Simulation summary

[r2SCAN meta-GGA] indium gallium aluminum nitride (In₄GaAlN₆) (space group No. 146), neutral interstitial Cu (Cuᵢ), supercell of 24 atoms: largest shift of a host atom = 0.224 Å
[DFT (PBEsol)] Cr2Al3 (space group P4132), (001) surface, 6.5 Å film (remark: doubtful): magnetic moment = 0.06 μB/atom
[PET-OMat-S (machine-learned potential)] barium calcium zinc antimonide (BaCaZnSb₂) (space group No. 36), Bi-for-Sb substitution (Bi_Sb) (8-fold site), site fraction 1/12: substitution energy = 0.43 eV
[BLYP] Ti2VSi2 (space group P4/mbm), Ge substituting for Si, 1 in 12: density of states within about 0.4 eV of the Fermi level = 0.665 states/eV per atom
[vdW-DF-C09] Ni₅Ga₆ intermetallic (space group No. 71) (remark: doubtful: it includes the strain energy of another functional's geometry): formation energy = -0.36 eV/atom
[HSE06 hybrid DFT] RhGa₄Al intermetallic (space group No. 140): density of states within about 0.4 eV of the Fermi level = 0.296 states/eV per atom, shear modulus (Hill average) = 32.33 GPa, Young's modulus (Hill average) = 87.61 GPa, elastic constant C11 = 148.9 GPa, elastic constant C12 = 49.69 GPa, elastic constant C13 = 81.39 GPa
[r²SCAN+SOC] CaYIr₄ intermetallic (space group No. 216), neutral interstitial B (Bᵢ), supercell of 24 atoms: density of states within about 0.4 eV of the Fermi level = 0.686 states/eV per atom
[r2SCAN meta-GGA] mercury zinc selenide (Hg₂ZnSe₃) (space group No. 156), Cl-for-Se substitution (Cl_Se) (next to 4 Hg), site fraction 1/12 (remark: doubtful): substitution energy = -0.04 eV
[r2SCAN meta-GGA] GaSc₄GeC₂(112̄0) surface (space group No. 187), 8.2 Å slab: surface energy = 1.43 J/m2
[vdW-DF3-opt1] Mo₃S₃SeTe₂ (space group No. 8) (remark: doubtful: it includes the strain energy of another functional's geometry): formation energy = -0.70 eV/atom
[OFR2] L12 Pt3In (space group Pm-3m): density of states within about 0.4 eV of the Fermi level = 0.708 states/eV per atom
[DFT-LDA] GeSi₆C (space group No. 38), Sn-for-Si substitution (Sn_Si) (next to 1 C), site fraction 1/24 (remark: doubtful: it includes the strain energy of another functional's geometry): substitution energy = 0.80 eV
[HSEsol] Y5N (space group R-3m), (11-20) surface, 6.9 Å film: density of states within about 0.2 eV of the Fermi level = 1.093 states/eV per atom
[HSE06 hybrid DFT] Sr2GeO4 (space group I4/mmm): computed widest gap near the Fermi level = 4.663 eV, computed gap between filled and empty levels = 4.663 eV
[MS-PBEl] MgBi2O6 (space group P42/mnm), Ga substituting for Mg, 1 in 4 (remark: doubtful: it includes the strain energy of another functional's geometry): substitution energy = 1.07 eV
[HLE17] PdBaI₄O₁₂ (space group No. 1), Sn-for-I substitution (Sn_I) (site 3 of 4), x_Sn = 25%: net spin moment of the cell = 1 μB, largest spin moment on one atom = 0.370 μB